At the HSE level, the Sn_Si point defect near the interface of SiO2 on Si3N4 (at a depth of 1.2 Å in amorphous SiO2 from interface 2, with 1 N and 3 O nearest neighbors) (remark: one site in one model; this method missed its lab check) shows a thermodynamic charge-state transition energy (-1/-2) measured from the valence band top of amorphous SiO2 of 5.17 eV and an EC − Et (-1/-2, a-SiO2) of 2.30 eV.
At the HSE level, interstitial O atom in the vicinity of the a-Al2O3/a-SiO2 interface (0.3 Å into the amorphous SiO2 from interface 2, bonded to 1 Al + 1 O + 1 Si at charge 0, bonded to 3 Al at charge -2) (remark: one site in one model; a metastable level; its depth differs with its charge; this method missed its lab check) shows a thermodynamic charge-state transition energy (-1/-2) measured from the valence band top of amorphous SiO2 of 2.10 eV and an EC − Et (-1/-2, a-SiO2) of 5.37 eV.
According to HSE, interstitial H near the interface of SiO2 on Si0.75Ge0.25(110) strained to Si (4.3 Å into the amorphous SiO2 from interface 1, bonded to 1 Si at charge +1, bonded to 1 Si at charge -1) (remark: one site in one model; one charge is only metastable; its rebonding leaves an atom further out short of a bond; this method missed its lab check) has a thermodynamic charge-state transition energy (0/-1) measured from the valence band top of amorphous SiO2 of 3.12 eV and an EC − Et (0/-1, a-SiO2) of 4.35 eV.
At the HSE level, the C vacancy (V_C) near the SiO2/4H-SiC(1-100) interface (site coordinated to 4 Si in the 4H-SiC layer, at a distance of 2.0 Å from interface 1) (remark: one site in one model; a metastable level; this method missed its lab check) shows a thermodynamic charge-state transition energy (-1/-2) measured from the valence band top of amorphous SiO2 of 5.03 eV and an EC − Et (-1/-2, a-SiO2) of 2.44 eV.